Simulation summary

Gd5Sb3 (P63/mcm), neutral interstitial H atom, 32-atom cell, Gd-rich by DFT-r2SCAN => formation energy -0.54 eV